According to DFT-LDA, Cs2 O6 Ru1 Sc1 (Fm-3m, cubic) has an electronic DOS in a window of about ±0.2 eV centered on the Fermi energy of 0.429 states/eV per atom, a G_H of 77.18 GPa, a Hill-averaged Young's modulus of 197.9 GPa, a single-crystal elastic constant C11 of 238.8 GPa, a single-crystal elastic constant C12 of 107.9 GPa and a single-crystal elastic constant C44 of 86.14 GPa.
According to PBEsol+DMFT, Ni2 Pt1 (P-3m1, trigonal) has a calculated band-gap energy of 0.00 eV.
According to DFT (r2SCAN), ScBi2Sb (Cmc21) has a formation enthalpy of -0.33 eV atom⁻¹.
At the DFT (PBEsol) level, In1 Mn1 Rh2 (P4/mmm, tetragonal) (+2% biaxial strain parallel to (001)) shows an average volume per atom of 15.0 Å³/atom.
At the SOGGA level, Ac2S2Te (P-3m1) shows a harmonic mean of the directional hole effective masses of 0.476 mₑ.
At the DFT (PBEsol) level, Pd4 Ru1 Zn5 (P4/mmm, tetragonal) shows a formation enthalpy of -0.42 eV atom⁻¹.
At the hybrid DFT (HSE06) level, BaHfV2O8 (P-3m1) shows a calculated band-gap energy of 4.72 eV.
According to HSEsol, Mg1 S1 Te4 Zn4 (I-4m2, tetragonal) (uniaxial strain ∥ [110]: +4.5%) has a calculated E_g (direct) of 1.959 eV.
According to HSE12s+SOC, Au3 Sb1 Sr4 (I4/mmm, tetragonal) has an average volume per atom of 29.6 Å³/atom.
According to DFT (PBEsol), LiClF6 (R-3) has a calculated E_g (direct) of 3.180 eV.
At the MACE-MPA-0 (machine-learned potential) level, Ca2 O5 Sc2 (C2/m, monoclinic) shows an average volume per atom of 13.3 Å³/atom.
At the DFT (PBEsol) level, cubic rubidium cadmium fluoride (Pm-3m, cubic) shows a median optical transition energy of 13.02 eV.